formula  space group  theory  remark  formation energy [eV atom⁻¹]
Sb2Si3S9  P63/m  r2SCAN  -  -0.5
Cs2In2As2O  C2/m  LDA  doubtful: it includes the strain energy of another functional's geometry  -0.8
LiBa3SrB3N6  R-3m  LDA  doubtful: it includes the strain energy of another functional's geometry  -1.4
Cs2Rb2AgAuP2  C2  BLYP  -  -0.5
Pt8Ag  P-31m  MS1  doubtful: it includes the strain energy of another functional's geometry  0.0
Mg5S3TeSe  Imm2  PET-OMat-S (machine-learned potential)  -  -1.2
Ti6Al2O  P-3m1  PBEsol  -  -0.9
K2CuAgHf2S6  Amm2  PBEsol  -  -1.3
TaSn2S3Se3  Cm  PET-OMAD-S (machine-learned potential)  doubtful: it includes the strain energy of another functional's geometry  -0.5
Sn2PtSe5S  Cm  LAK  doubtful: it includes the strain energy of another functional's geometry  -0.4
CoRh3As4P4  P1  WC  doubtful: it includes the strain energy of another functional's geometry  -0.6
Pb5SSe3Te  I4mm  rMS-RPBEl  doubtful: it includes the strain energy of another functional's geometry  -0.4
Ta4NbFe  C2/m  HSE06  -  0.0
HfTaN2  P-3m1  HSE06  doubtful: it includes the strain energy of another functional's geometry  -1.1
Ca2NiCu  R3m  LDA  doubtful: it includes the strain energy of another functional's geometry  -0.1
La3In3Sc2O12  R3  HSE06  -  -2.9